Relaxed structures from a DFT study of Ni on In's site at the In core of the 30° Shockley partial in InP (F-43m)

They can include metastable forms and reference structures, such as a clean host or a free molecule. Learned potentials proposed many of the starting structures, and made any amorphous part.

The defect in the dipole's cell (In287NiP288, charge +1, net moment 2 μB), relaxed in r2SCAN:
576
Lattice="22.3452 -20.4671 0.9988 21.172 20.4671 -0.9253 0 0 16.707" pbc="T T T"
P 13.005 9.79 -0.399
In 15.429 10.645 -0.281
In 29.913 10.629 -0.341
P 15.455 13.213 -0.269
P 17.895 6.389 -0.223
P 25.145 6.371 -0.185
In 20.314 7.228 -0.185
In 27.548 7.222 -0.24
P 20.283 9.784 -0.205
P 27.514 9.776 -0.25
In 22.697 10.628 -0.198
P 22.697 13.185 -0.165
In 25.104 14.034 -0.197
In 17.883 14.051 -0.182
P 22.813 2.966 -0.097
In 17.97 3.837 -0.148
In 25.217 3.817 -0.116
P 17.95 16.612 -0.101
P 25.127 16.589 -0.118
In 20.377 17.475 -0.069
In 15.863 0.442 0.041
In 22.956 0.413 0.035
P 13.524 -0.481 0.144
P 18.299 -3.832 0.209
In 20.707 -2.984 0.176
In 13.55 -3.037 0.296
In 27.996 -2.984 0.253
P 30.527 -7.23 0.401
P 32.975 -3.746 0.392
In 11.177 -6.57 0.485
In 32.944 -6.328 0.495
P 11.227 -4.055 0.496
P 8.74 -7.295 0.62
In 6.346 -3.011 0.738
In 35.409 -2.923 0.841
P 6.387 -0.447 0.87
In 4.053 0.467 0.987
P 42.905 -0.43 1.073
In 40.498 0.43 1.116
P 35.592 -0.385 1.237
P 4.405 3 1.243
In 6.858 3.83 1.306
P 6.92 6.387 1.423
In 35.918 3.888 1.512
P 9.973 -0.64 1.634
P 35.968 6.438 1.557
In 9.358 7.202 1.621
P 11.893 2.92 1.721
P 33.514 3.125 1.698
In 31.15 7.269 1.704
P 31.136 9.817 1.731
In 11.793 10.668 1.671
In 14.303 3.825 1.849
P 14.244 6.383 1.769
P 28.764 6.382 1.84
P 16.65 9.793 1.818
In 26.311 10.626 1.846
In 28.829 3.825 1.912
P 21.526 6.377 1.912
In 16.667 7.233 1.853
In 23.938 7.222 1.904
P 23.904 9.779 1.888
In 19.071 10.636 1.879
P 19.086 13.196 1.909
P 26.304 13.182 1.878
In 21.503 14.047 1.93
P 31.252 -0.46 2.026
P 19.187 2.977 1.963
P 26.432 2.968 1.976
In 21.6 3.822 1.982
P 21.559 16.606 2.015
In 23.972 17.469 1.995
P 24.187 -0.442 2.127
In 12.244 0.408 2.146
In 19.358 0.427 2.143
In 26.586 0.416 2.1
In 21.926 -16.621 2.24
P 16.956 -0.426 2.191
P 19.514 -17.484 2.282
P 22 -14.063 2.331
In 24.418 -13.213 2.341
In 21.997 -6.392 2.344
P 21.932 -3.836 2.269
In 17.106 -2.98 2.303
In 24.345 -2.994 2.281
In 33.495 0.657 2.321
In 17.199 -13.189 2.396
P 24.442 -10.654 2.374
P 17.202 -10.636 2.426
In 19.611 -9.791 2.376
In 26.863 -9.812 2.421
P 26.854 -7.252 2.392
P 19.585 -7.236 2.36
In 14.754 -6.404 2.449
P 14.711 -3.847 2.41
P 29.232 -3.845 2.371
In 31.649 -2.959 2.414
In 29.275 -6.403 2.47
In 9.962 -3.105 2.478
P 31.726 -10.688 2.566
In 12.375 -9.819 2.568
P 12.358 -7.27 2.61
P 34.161 -7.221 2.608
In 7.535 -6.443 2.717
In 36.594 -6.4 2.819
P 7.559 -3.89 2.777
In 7.817 0.426 2.804
P 36.656 -3.839 2.902
In 39.102 -3.008 3.002
P 2.954 -0.438 3.089
In 0.562 0.435 3.133
P 39.356 -0.458 3.214
In 36.972 0.385 3.299
P 8.132 2.925 3.379
P 37.097 2.963 3.56
In 10.591 3.721 3.748
P 10.582 6.306 3.732
In 34.776 7.275 3.661
In 32.381 3.987 3.819
P 32.35 6.512 3.804
In 12.999 7.21 3.839
P 13.004 9.784 3.777
In 29.929 10.648 3.833
In 27.559 7.235 3.93
P 27.527 9.789 3.925
In 15.429 10.632 3.9
P 15.455 13.196 3.917
P 15.528 2.971 3.976
P 30.042 2.966 3.989
In 17.955 3.821 4.034
P 17.886 6.379 3.955
P 25.155 6.377 3.991
In 20.307 7.225 3.993
P 20.283 9.785 3.971
In 22.698 10.635 3.978
P 22.71 13.196 4.011
In 17.88 14.039 4.003
In 25.121 14.052 3.979
P 22.823 2.97 4.079
In 25.224 3.821 4.057
P 17.943 16.598 4.095
P 25.183 16.614 4.058
In 20.364 17.462 4.116
P 27.744 -0.455 4.23
P 20.596 -0.435 4.221
In 15.667 0.426 4.242
In 22.992 0.419 4.211
In 30.13 0.39 4.161
P 23.123 -17.476 4.325
In 25.546 -16.615 4.336
In 18.316 -16.622 4.382
P 25.625 -14.058 4.433
In 20.798 -13.206 4.427
P 23.208 -7.243 4.44
P 18.323 -3.837 4.385
P 25.565 -3.849 4.389
In 20.725 -2.987 4.354
In 27.982 -3 4.432
P 13.226 -0.435 4.371
P 18.39 -14.062 4.468
In 28.051 -13.213 4.503
P 28.089 -10.651 4.521
P 20.813 -10.647 4.463
In 16.004 -9.794 4.526
In 23.228 -9.801 4.459
P 15.978 -7.244 4.52
In 18.381 -6.391 4.452
In 25.627 -6.405 4.469
In 13.478 -2.986 4.477
P 13.605 -10.652 4.622
In 30.517 -9.803 4.635
P 30.532 -7.229 4.575
P 32.988 -3.735 4.557
In 11.115 -6.36 4.672
In 32.95 -6.322 4.667
P 11.059 -3.769 4.689
P 8.736 -7.265 4.797
In 6.43 -3.004 4.907
In 35.456 -2.978 5.001
P 6.722 -0.442 4.997
In 4.273 0.425 5.132
In 33.596 0.655 5.129
P 42.884 -0.446 5.276
In 40.504 0.433 5.338
P 35.843 -0.473 5.438
P 4.438 2.979 5.409
In 6.879 3.812 5.463
P 6.929 6.375 5.587
In 35.959 3.908 5.662
P 35.984 6.451 5.736
In 9.361 7.2 5.79
In 11.792 10.666 5.845
P 11.841 2.885 5.928
P 33.577 3.101 5.877
In 31.142 7.296 5.909
P 31.133 9.836 5.919
In 14.273 3.794 6.038
P 14.229 6.36 5.95
P 28.762 6.389 6.016
In 16.655 7.219 6.031
P 16.645 9.781 6
In 26.31 10.621 6.02
P 19.193 2.977 6.135
In 28.821 3.832 6.052
P 21.528 6.377 6.086
In 23.939 7.222 6.076
P 23.902 9.777 6.062
In 19.068 10.628 6.057
P 19.088 13.189 6.09
P 26.298 13.175 6.058
In 21.505 14.045 6.106
P 31.494 -0.376 6.246
P 26.429 2.968 6.154
In 21.605 3.822 6.155
P 21.565 16.604 6.19
In 23.977 17.477 6.157
P 16.977 -0.434 6.289
P 24.174 -0.443 6.328
In 19.373 0.427 6.281
In 26.566 0.417 6.31
In 21.926 -16.614 6.42
P 19.515 -17.478 6.459
P 22.001 -14.057 6.509
In 24.416 -13.2 6.519
P 19.585 -7.233 6.546
In 21.997 -6.391 6.526
P 14.713 -3.855 6.537
P 21.931 -3.836 6.457
P 29.261 -3.821 6.54
In 17.106 -2.986 6.46
In 24.344 -2.995 6.464
In 17.215 -13.181 6.569
P 17.207 -10.63 6.611
P 24.446 -10.642 6.55
In 19.616 -9.787 6.557
In 26.869 -9.8 6.6
P 26.866 -7.238 6.568
In 14.761 -6.409 6.606
In 29.29 -6.386 6.642
In 31.677 -2.914 6.578
In 12.104 0.401 6.566
P 31.726 -10.691 6.741
In 12.377 -9.82 6.701
P 12.362 -7.274 6.699
P 34.159 -7.224 6.782
In 7.53 -6.46 6.908
In 9.926 -3.105 6.918
In 36.597 -6.42 7.007
P 7.528 -3.912 6.997
P 36.658 -3.859 7.096
In 39.096 -3.004 7.193
P 2.988 -0.427 7.191
In 7.675 0.442 7.229
In 0.59 0.436 7.278
P 39.346 -0.452 7.437
In 36.984 0.464 7.508
P 8.087 2.962 7.58
P 9.929 -0.63 7.742
P 37.118 3.01 7.737
In 34.771 7.296 7.831
In 10.559 3.742 7.944
P 10.573 6.321 7.911
In 32.367 3.923 7.951
P 32.365 6.464 7.976
In 12.995 7.214 8.016
P 13.003 9.789 7.954
In 29.914 10.629 8.025
P 15.556 2.976 8.148
P 17.893 6.39 8.132
In 27.548 7.224 8.108
P 20.283 9.784 8.149
P 27.514 9.777 8.103
In 15.431 10.633 8.083
P 15.458 13.199 8.108
P 30.016 3.002 8.162
In 17.969 3.838 8.205
In 25.217 3.819 8.234
P 25.145 6.373 8.169
In 20.313 7.228 8.168
In 22.696 10.629 8.154
P 22.697 13.185 8.19
In 17.885 14.042 8.182
In 25.104 14.034 8.156
P 25.127 16.589 8.237
In 30.199 0.457 8.283
P 22.815 2.967 8.258
P 17.954 16.604 8.276
In 20.381 17.47 8.296
P 20.553 -0.428 8.407
P 27.821 -0.44 8.394
In 15.861 0.442 8.393
In 22.962 0.415 8.403
P 23.132 -17.475 8.498
In 25.557 -16.617 8.498
In 20.709 -2.981 8.532
P 13.523 -0.481 8.496
In 18.351 -16.609 8.569
P 18.399 -14.053 8.648
P 25.629 -14.059 8.6
In 20.808 -13.199 8.607
P 20.822 -10.642 8.64
In 23.236 -9.795 8.638
P 23.22 -7.237 8.617
In 18.368 -6.385 8.631
In 25.638 -6.395 8.645
P 18.301 -3.828 8.564
P 25.585 -3.837 8.565
In 13.55 -3.036 8.65
In 28.005 -2.992 8.603
In 28.058 -13.225 8.671
P 28.089 -10.659 8.696
In 15.99 -9.787 8.703
P 15.959 -7.232 8.701
P 32.966 -3.753 8.731
P 13.579 -10.621 8.799
In 30.515 -9.81 8.811
P 30.526 -7.233 8.752
In 11.177 -6.57 8.84
In 32.945 -6.341 8.845
P 11.227 -4.054 8.85
P 8.74 -7.295 8.979
In 6.346 -3.011 9.092
In 35.416 -3.01 9.17
P 6.387 -0.447 9.227
In 4.053 0.467 9.347
P 42.932 -0.437 9.459
In 40.537 0.431 9.532
P 35.721 -0.455 9.55
P 4.404 3.001 9.598
In 6.858 3.831 9.66
In 35.988 3.918 9.848
P 6.92 6.388 9.778
P 35.978 6.456 9.904
P 9.973 -0.639 9.986
In 33.559 0.667 10.019
In 9.358 7.202 9.975
In 11.792 10.668 10.024
P 11.892 2.92 10.074
P 33.567 3.152 10.067
P 14.243 6.383 10.122
In 31.158 7.258 10.088
P 31.139 9.807 10.098
In 14.302 3.825 10.203
P 28.763 6.394 10.195
In 16.667 7.23 10.21
P 16.651 9.79 10.181
P 23.902 9.78 10.24
In 19.072 10.633 10.236
In 26.31 10.627 10.198
P 26.305 13.182 10.23
P 19.184 2.977 10.315
P 26.429 2.967 10.329
In 21.596 3.823 10.333
In 28.812 3.843 10.251
P 21.524 6.378 10.264
In 23.934 7.225 10.255
P 19.089 13.192 10.271
In 21.505 14.043 10.288
P 21.563 16.602 10.378
In 23.975 17.467 10.352
P 16.951 -0.427 10.544
P 24.213 -0.435 10.49
P 31.377 -0.433 10.452
In 12.243 0.408 10.499
In 19.352 0.428 10.496
In 26.62 0.418 10.481
P 19.526 -17.479 10.649
In 21.938 -16.617 10.602
P 21.94 -3.831 10.625
In 24.354 -2.988 10.638
P 22.005 -14.059 10.689
In 17.215 -13.18 10.745
In 24.423 -13.208 10.696
P 24.447 -10.648 10.729
In 19.616 -9.786 10.73
P 19.59 -7.232 10.714
P 26.863 -7.241 10.746
In 22.002 -6.387 10.698
P 29.252 -3.826 10.725
In 17.104 -2.98 10.657
P 17.206 -10.63 10.779
In 26.869 -9.803 10.775
In 14.754 -6.405 10.803
In 29.286 -6.392 10.821
P 14.71 -3.849 10.765
In 9.962 -3.105 10.832
In 31.684 -2.983 10.785
P 31.725 -10.687 10.922
In 12.375 -9.821 10.922
P 12.358 -7.273 10.964
P 34.156 -7.22 10.965
In 7.534 -6.441 11.072
P 7.559 -3.889 11.13
In 36.587 -6.395 11.186
In 7.82 0.427 11.157
P 36.631 -3.825 11.282
In 39.081 -3.004 11.362
P 2.962 -0.44 11.454
In 0.573 0.436 11.513
P 39.272 -0.443 11.588
In 36.897 0.46 11.713
P 8.134 2.927 11.732
P 37.097 3.01 11.934
In 34.774 7.26 12.02
In 10.592 3.723 12.102
P 10.584 6.308 12.086
P 13.004 9.787 12.132
In 32.369 3.884 12.233
P 32.369 6.428 12.165
In 13 7.212 12.193
In 29.927 10.651 12.189
P 15.527 2.97 12.329
P 30.003 2.993 12.344
P 17.887 6.377 12.311
P 25.149 6.381 12.342
In 20.307 7.223 12.347
In 27.55 7.24 12.286
P 20.285 9.782 12.326
P 27.524 9.793 12.278
In 15.427 10.641 12.258
In 22.699 10.633 12.332
P 15.451 13.209 12.281
In 25.123 14.05 12.333
P 22.817 2.97 12.429
In 17.954 3.819 12.388
In 25.216 3.827 12.408
P 22.713 13.193 12.366
In 17.878 14.047 12.358
P 25.188 16.612 12.412
P 17.933 16.608 12.451
In 20.358 17.463 12.471
P 20.591 -0.437 12.57
P 27.844 -0.431 12.589
In 15.663 0.425 12.595
In 22.985 0.42 12.557
In 30.242 0.461 12.589
P 23.128 -17.474 12.688
In 18.335 -16.61 12.75
In 25.55 -16.613 12.694
P 18.322 -3.841 12.738
P 25.586 -3.833 12.743
In 20.724 -2.989 12.707
P 13.223 -0.436 12.725
P 18.39 -14.053 12.826
P 25.626 -14.056 12.789
In 20.802 -13.2 12.783
P 20.816 -10.641 12.817
In 23.232 -9.793 12.814
P 23.218 -7.235 12.794
In 18.379 -6.395 12.806
In 25.638 -6.392 12.824
In 13.476 -2.987 12.831
In 28.007 -2.983 12.794
In 28.052 -13.211 12.858
P 28.088 -10.648 12.875
In 16 -9.803 12.88
P 15.976 -7.251 12.874
P 30.526 -7.227 12.931
P 32.965 -3.75 12.933
P 13.6 -10.666 12.976
In 30.515 -9.803 12.99
In 11.115 -6.361 13.026
In 32.943 -6.335 13.031
P 11.058 -3.77 13.043
P 8.735 -7.264 13.151
In 6.433 -3.003 13.261
In 35.392 -2.905 13.354
P 6.731 -0.442 13.351
In 4.285 0.426 13.489
P 42.846 -0.441 13.633
P 35.452 -0.327 13.686
In 40.455 0.432 13.705
P 4.443 2.98 13.765
In 6.883 3.814 13.818
P 6.932 6.377 13.94
In 35.898 3.876 14.05
P 35.956 6.425 14.098
In 9.363 7.204 14.144
P 33.554 2.883 14.235
In 11.795 10.67 14.201
P 11.842 2.886 14.282
P 14.23 6.36 14.304
In 31.15 7.275 14.252
P 31.134 9.819 14.263
In 14.274 3.795 14.392
In 28.797 3.846 14.432
P 21.527 6.376 14.44
P 28.757 6.398 14.367
In 16.656 7.219 14.385
In 23.937 7.221 14.432
P 16.647 9.782 14.351
P 23.902 9.776 14.417
In 19.069 10.629 14.41
In 26.309 10.621 14.375
P 19.09 13.19 14.439
P 26.298 13.174 14.413
Ni 33.643 0.67 14.534
P 19.192 2.976 14.489
P 26.414 2.967 14.501
In 21.603 3.822 14.509
In 21.507 14.045 14.458
P 21.567 16.604 14.539
In 23.979 17.476 14.508
P 16.973 -0.436 14.641
P 31.624 -0.301 14.622
In 19.369 0.426 14.631
In 26.565 0.413 14.637
P 24.171 -0.444 14.664
P 19.511 -17.48 14.825
In 21.923 -16.612 14.78
P 21.932 -3.839 14.808
In 17.104 -2.988 14.812
In 24.344 -2.995 14.815
P 21.999 -14.055 14.866
In 17.194 -13.201 14.929
In 24.416 -13.196 14.874
P 24.449 -10.637 14.904
In 19.607 -9.796 14.911
P 19.582 -7.239 14.898
P 26.877 -7.226 14.923
In 21.995 -6.395 14.879
P 14.711 -3.858 14.89
P 29.283 -3.791 14.904
In 12.105 0.401 14.921
P 17.196 -10.646 14.965
In 26.873 -9.791 14.955
In 14.759 -6.413 14.96
In 29.302 -6.365 15.001
In 31.703 -2.867 14.966
P 31.728 -10.687 15.095
In 12.375 -9.828 15.056
P 12.361 -7.28 15.052
P 34.158 -7.22 15.142
In 7.528 -6.457 15.261
In 9.927 -3.104 15.272
In 36.581 -6.368 15.351
P 7.528 -3.909 15.351
P 36.618 -3.795 15.441
In 39.067 -2.981 15.538
P 2.986 -0.427 15.538
In 0.587 0.436 15.619
In 7.68 0.444 15.584
P 39.19 -0.42 15.757
In 36.768 0.464 15.827
P 8.09 2.963 15.934
P 9.932 -0.631 16.097
P 37.083 3.001 16.108
In 34.757 7.285 16.199
In 10.561 3.743 16.298
In 32.374 3.873 16.289
P 10.575 6.322 16.264
P 32.359 6.43 16.312
In 12.997 7.216 16.37
P 15.557 2.975 16.502
P 30.001 2.995 16.507
In 30.176 0.446 16.604
P 27.788 -0.439 16.72
P 23.134 -17.477 16.85
P 20.549 -0.431 16.755
In 18.315 -16.617 16.923
In 25.558 -16.616 16.851
P 25.579 -3.84 16.917
P 18.386 -14.06 17.004
P 25.629 -14.059 16.953
In 20.796 -13.205 16.961
In 28.059 -13.224 17.023
P 28.09 -10.658 17.048
P 20.816 -10.647 16.994
In 23.231 -9.798 16.991
P 23.216 -7.241 16.97
In 18.365 -6.389 16.984
In 25.634 -6.397 16.998
In 15.985 -9.794 17.058
P 15.957 -7.238 17.054
P 13.574 -10.629 17.154
In 30.516 -9.806 17.163
